DFT results

| compound | case | method | remark | energy referenced to the wurtzite film [meV per formula unit] |
|---|---|---|---|---|
| Zn-Zr co-doped h-BN-like GaN (8.33% Zn, 8.33% Zr of cation sites), constrained to be planar | epitaxial constraint: wurtzite-phase (0001), biaxial strain 0%, single quasirandom configuration, Ga₄₀Zn₄Zr₄N₄₈ | LDA | not checked against measurements | 444.8 |